First-principles data

With r2SCAN+rVV10, we obtain for Ag4 cluster on Ru(0001) (minimum-energy surface-parallel geometry) (remark: the program warned about an electronic state) a shortest Ag-Ag distance within the cluster of 2.84 Å, a shortest distance to a surface Ru atom of 2.72 Å, a net Bader charge on the cluster of -0.01 e, a net Hirshfeld spin moment on the cluster of 0.0 μB and an adhesion energy against the free cluster frozen in this shape (positive if bound) of 7.90 eV.
Calculations on intact adsorbed NMe3 on hydroxylated monoclinic HfO2 (-111) facet with 2.3 terminal OH and 2.3 μ-OH groups per nm² (surface coverage 0.76 nm⁻²) with r2SCAN on r2SCAN+rVV10 geometries yield a shift of the vacuum level by the adsorbate (relative to the adsorbate-free surface) of -0.59 eV.
Calculations on the reaction Co(acac)2* → Co(acac)* + acac* on Si-terminated CoSi2(111) (acac: acetylacetonate) with rev-vdW-DF2 (remark: this method missed its lab check; DFT didn't follow the whole path) yield an activation barrier from the adsorbed reactant of 0.59 eV and an energy of the transition state relative to the gas-phase reactant of -1.39 eV.
With HSE06 + Boltzmann transport with a constant mean free path, we obtain for Zr5ZnSn3 (P63/mcm, hexagonal) (relaxed using the r2SCAN functional) (remark: the same calculation in r2SCAN missed its lab check; so anisotropic that a polycrystal's value can lie far from the mean) an apparent carrier density from the size of the mean Hall coefficient at 295 K of 4.45 ×10²² cm⁻³ and a Hall mobility at 295 K per nm of mean free path of 0.630 cm²/(V s).
With PBE0-D3(BJ)//ωB97X-D3(BJ), we obtain for the gas-phase conversion of Zn(C2H5)2 to Zn(C2H5)Cl via protonolysis by HCl with release of C2H6 (remark: the same calculation in ωB97M-V missed its lab check on activation energies) an activation enthalpy at 298 K (from separated reactants, singlet path) of 7.6 kJ/mol.
Calculations on RP Ba3Zr2O7 ((001) film at 0% biaxial strain, space group Cmcm, the ideal Ruddlesden-Popper cell's axes a ≤ b, single domain at 0 K and fixed strain) with DFT (PBEsol) (remark: not checked against measurements; functionals give different space groups) yield a permittivity between fields of ±1 MV/cm (normal to the film) of 25.7, a polarization induced by 1 MV/cm (normal to the film) of 2.19 μC/cm² and an energy density stored at 1 MV/cm (normal to the film) of 1.09 J/cm³.
With rev-vdW-DF2 + harmonic transition-state theory, we obtain for inward hopping of N at the Ir (111) facet (weakest-bound atom of a 5.2 atoms/nm² N adlayer (3 per supercell), from its preferred adsorption site to its preferred subsurface site in the top 2.15 Å, others still adsorbed) (remark: not checked against measurements; metastable, as a structure with two adatoms bonded lies lower) a log10 of the rate constant in s⁻¹ (200 °C) of -12.6, a log10 of the rate constant in s⁻¹ (300 °C) of -8.1 and a log10 of the rate constant in s⁻¹ (400 °C) of -5.0.
With PBE0-D3(BJ)//ωB97X-D3(BJ), we obtain for electron-impact cracking of HOCl gas to ClO⁺ + H + 2e⁻ (remark: not checked against measurements) a thermochemical threshold energy at 0 K of 14.59 eV.
With rev-vdW-DF2, we obtain for the band of the O-H stretch of hydrogen-bonded OH bonded to two Al (the 2nd highest in wavenumber of 3 such; one mode per cell) at the reacting site after the step O-H* + SiMe3Cl → O-SiMe3* + HCl on hydroxylated α-Al2O3(0001) with a bridging OH density of 15.3 nm⁻² (cell area 1.4 nm²) (remark: not checked against measurements; the product may have lower forms) an infrared intensity (per cell, field normal to the surface) of 0.2 km/mol.
With r2SCAN+rVV10, we obtain for HfO2:(Lu,Nb) in the polar Pca2₁ phase, on 6.25% and 6.25% of cation sites respectively (relaxed lattice parameters and positions (zero stress), one Hf28Lu2Nb2O64 SQS, no configurational averaging) a mean static permittivity (at fixed strain) of 21.9, a static permittivity along the long axis a (at fixed strain) of 19.6, a static permittivity along b (at fixed strain) of 23.9 and a static permittivity along the polar axis c (at fixed strain) of 22.2.
With r2SCAN meta-GGA, we obtain for Fd-3m Ge_(1−x)Al_x with x = 0.781% (3.4×10²⁰ substitutional Al atoms per cm³) (periodic dopants in the neutral charge state, undoped r2SCAN lattice vectors, spin-orbit effects omitted, bottom of the conduction band taken at L) (remark: not checked against measurements) a shift on doping of the lowest level into which the conduction band edge splits of 0.017 eV, a spectral weight of the lowest level into which the conduction band edge splits of 75 %, a shift on doping of the second-lowest level into which the conduction band edge splits of 0.089 eV and a spectral weight of the second-lowest level into which the conduction band edge splits of 19 %.
With ωB97M-V//ωB97X-D3(BJ), we obtain for the electron-induced breakup of a free Bi(NH2) molecule into atomic bismuth, the NH2⁺ cation and 2 outgoing electrons (remark: not checked against measurements) a thermochemical threshold energy at 0 K of 13.18 eV.
With rev-vdW-DF2, we obtain for one tungsten atom incorporated on the ruthenium sublattice of RuAl at 2.1 Å below the Al/Ru-terminated (110) face a height of W above the clean surface's top atoms of -1.75 Å, a displacement of W from the lattice site of 0.36 Å, a distance from W to the nearest Ru of 2.43 Å, a distance from W to the nearest Al of 2.73 Å, a Bader charge of W of -0.08 e and a largest displacement of a host atom of 0.47 Å.
With ωB97M-V//ωB97X-D3(BJ), we obtain for the gas-phase dissociative electron attachment e⁻ + Te(OH)(OiPr) → Te(OH)⁻ + OiPr (remark: not checked against measurements) a thermochemical threshold energy at 0 K of 0.62 eV.
With HSE06 ΔSCF on r2SCAN geometries, we obtain for Al on Hf's site next to a vacancy of O in HfZrO4 (Pc) (polar orthorhombic phase, Hf and Zr in alternate (001) planes, charge -1, on the O site with 2 Hf at 2.13 to 2.25 Å and 2 Zr at 2.13 to 2.26 Å, atom: O with 1 Al at 1.93 Å, 2 Zr at 2.06 to 2.26 Å and 1 Hf at 2.57 Å, 1.9 Å from the defect) (remark: such values missed their lab check) a core-level O 1s binding-energy shift (relative to the same site in the perfect crystal) of -0.58 eV and a core-level O 1s binding-energy shift (relative to the mean over O's sites in the perfect crystal) of -0.34 eV.
Calculations on a Si dangling bond (backed by two Si and one O) near the interface of SiO2 on Si(001) under 1.5% biaxial compression (0.8 Å into the Si from interface 2) with r2SCAN meta-GGA (remark: one site in one model; the same calculation in HSE06 failed its lab check) yield an effective correlation energy U (charge 0) of 0.77 eV.
Calculations on the recoil ejection of W from the surface of H/W(110) at a coverage of 14.2 atoms/nm² (kick along the outward normal to the W atom, which has 10 W-W and 3 W-H bonds to the surface and lies 1.10 Å below the highest atom, 0.85 nm² cell at 0 K, one trajectory after a recoil of 11.39 eV) with r2SCAN molecular dynamics yield a kinetic energy of the W along the normal (at 16.19 fs) of 9.96 eV, a kinetic energy of the W along the normal (at 31.59 fs) of 8.29 eV, a kinetic energy of the W along the normal (at 48.99 fs) of 6.58 eV, a kinetic energy of the W along the normal (at 69.98 fs) of 4.62 eV, a kinetic energy of the W along the normal (at 96.1 fs) of 2.84 eV and a kinetic energy of the W along the normal (at 129.1 fs) of 1.67 eV.
With HSE06+rVV10 on r2SCAN+rVV10 geometries, we obtain for Bi adatom on substrate-free graphene with a nanopore of four missing atoms (one C and its three nearest neighbours) (remark: not checked against measurements; assumes that the spin changes freely) a barrier to pass through the sheet from where it lands of 2.21 eV.
With transition-state theory on optB88-vdW//r2SCAN+rVV10, we obtain for the reaction MoO2Cl2 → MoO2Cl* + Cl* at a full inhibitor layer of 3-hexyne (bound by hexyne → C6H9* + ½ H2; 3.3 per nm²) on bare Mo(110) (1.54 nm² cell, gas at 10 Pa) (remark: not checked against measurements; from a constrained structure, not a true saddle; the adsorbed precursor is ionized, so this holds only at about one per cell; the top may be a constrained point on the way into the layer; with estimated vibrations) a Arrhenius activation energy of the reaction from the adsorbed state (400 °C) of 0.67 eV and a log10 of the rate constant of the reaction from the adsorbed state in s⁻¹ (400 °C) of 6.8.
With HSE06 hybrid DFT, we obtain for self-trapped holes (a peroxide at charge +2) in amorphous In-Ga oxide (In:Ga = 3:1) (remark: a learned potential made the glass; not checked against measurements, and a related check on crystals missed) a standard deviation over sites at the top of the valence band of the transition level (+2/0) of 0.13 eV and a standard deviation over sites at the top of the valence band of the transition level above valence band (+2/0) of 0.10 eV.
With optB88-vdW//r2SCAN+rVV10, we obtain for the reaction O-[C2H6ClSi]* + Hf(NMe2)4 → O-Hf(NMe2)3* + [C2H6ClSi]NMe2 (Hf(NMe2)4 = tetrakis(dimethylamido)hafnium) at a full inhibitor layer of dichlorodimethylsilane (bound by SiMe2Cl2 + H* → SiC2H6Cl* + HCl; 2.8 per nm²), less one molecule per cell, on a-SiO2 (4.1 OH/nm²) (1.45 nm² supercell) (remark: not checked against measurements; from a constrained structure, not a true saddle; one patch of a glass that a learned potential made; the slab has a lower form; the true top may be higher) a transition-state energy (relative to the separated reactants) of -0.21 eV and an activation barrier (from the adsorbed state) of 0.89 eV.
With r2SCAN+rVV10, we obtain for Hf0.5Zr0.5O2 in the polar orthorhombic Pca2_1 structure with W replacing 6.25% of the cations and 3.12% of the cation sites left empty for charge compensation (stress-free, one Zr15Hf14W2O64 SQS, most favourable unconstrained ferroelectric reversal path identified in a cell of 32 f.u.) a volume per cation site (at the transition state) of 33.37 Å³ and a calculated band gap (at the transition state) of 3.26 eV.
With scalar-relativistic PBE0, we obtain for the Ca–Sb pair (neutral atoms, isolated) (lowest-energy state found, separate α and β spatial orbitals) (remark: unlike r2SCAN's) a net number of unpaired spins (0.25 Å apart) of 3.
With HISS, we obtain for a-In-Ga-Zn-O (In:Ga:Zn = 5:1:6) containing an O_i defect (at a site where it rests at charge 0 as a peroxide ion, with O bonded to In at 2.20 Å, In at 2.28 Å, In at 2.55 Å, and O bonded to In at 2.23 Å, In at 2.28 Å, Zn at 2.40 Å, Fermi level at the conduction band minimum, against ½O2) (remark: a learned potential made the glass; not checked against measurements, and a related check on crystals missed; a single hole may be bound too weakly; one site in one model) a formation energy (charge -1) of 0.40 eV.
Calculations on the gas-phase dissociative ionization e⁻ + HfPhCl3 → HfCl3⁺ + Ph + 2 e⁻ with r2SCAN-D4//ωB97X-D3(BJ) (remark: not checked against measurements) yield a thermochemical threshold energy at 0 K of 11.41 eV.
With HSE06 hybrid DFT, we obtain for B on the Si site paired with C on the N site in β-silicon nitride (P63/m, hexagonal) (charge +1, spin 1/2, on the N site with 3 Si at a mean 1.73 Å, about C1 symmetry, nucleus: B with 3 N at 1.47 to 1.50 Å, part of the defect, 2.72 Å from the atom with the most spin) (remark: in a test radical the isotropic part was over 25% off the all-electron value) an isotropic ¹¹B hyperfine coupling a of -1.07 MHz and an axial ¹¹B hyperfine coupling b (A∥ = a + 2b) of 0.94 MHz.
Calculations on the reaction O-H* + O-HfCl3* → (O)2HfCl2* + HCl (later ligand exchange; following O-H* + HfCl4 → O-HfCl3* + HCl; the grafted Hf is bonded to two O and one OH of the surface) on m-ZrO2(001) surface hydroxylated with 7.5 bridge-bonded OH per nm² (1.07 nm² surface cell) with r2SCAN+rVV10 (remark: the saddle may be that of another motion) yield a zero-point correction to the activation barrier of -0.10 eV.
Calculations on an O atom (neighbours Zn at 1.96 Å (which has 4 O), Zn at 2.03 Å (4 O), In at 2.08 Å (3 O), Zn at 2.22 Å (5 O); 3.09 Å from the defect) at an O vacancy holding one H (charge +1; as H on metal; the missing O was bonded to 1 In, 1 Ga and 1 Zn; nearest metals In at 2.0 Å, Zn at 2.0 Å, Ga at 3.4 Å, In at 3.6 Å and Zn at 4.1 Å) in low-density amorphous structure of InGaZnO4 at 4.75 grams per cubic centimetre with r2SCAN meta-GGA (remark: not checked against measurements; a learned potential made the glass; without the cell's charged background, about 0.2 eV higher per unit of positive charge; with the core hole its sign may differ) yield an initial-state O 1s binding-energy shift (relative to its element's mean in the defect-free film) of 0.53 eV and an initial-state O 1s binding-energy shift (relative to the same atom without the defect) of -0.24 eV.
With r2SCAN+rVV10, we obtain for HNMe2 adsorbed on bare GaN(10-10) (undissociated, 1.01 molecules/nm²) (remark: not checked against measurements) an adsorption energy (negative if bound) of -2.02 eV.
With r2SCAN meta-GGA, we obtain for an O atom (bonded to 3 In; 3.25 Å from the defect) at an O vacancy (charge 0; the missing O was bonded to 2 In and 1 Ga; nearest metals Ga at 1.8 Å, In at 2.1 Å, In at 2.6 Å, In at 3.1 Å and In at 3.2 Å) in amorphous InGaZnO_x (In/Ga/Zn molar ratio 10/1/1) (remark: such values missed their lab check; a learned potential made the glass; it may ionize in a larger cell) a quadrupole coupling C_Q of ¹⁷O of 3.65 MHz and a field-gradient asymmetry η of 0.73.
With scalar-relativistic r2SCAN, we obtain for the H–Pb pair (neutral atoms, isolated) (lowest state identified, negative values mean the lead end is negative) a dipole moment (0.3 Å apart) of -0.02 D, a dipole moment (0.35 Å apart) of -0.02 D, a dipole moment (0.4 Å apart) of -0.01 D, a dipole moment (0.45 Å apart) of -0.02 D, a dipole moment (0.5 Å apart) of -0.05 D and a dipole moment (0.6 Å apart) of -0.18 D.
Calculations on loss of one H atom from adsorbed CH2C to the surface, forming CHC* and H*, on Al-terminated Al3Ta(110) with r2SCAN+rVV10//rev-vdW-DF2 (remark: not checked against measurements) yield a reaction energy (each species adsorbed separately) of 0.82 eV.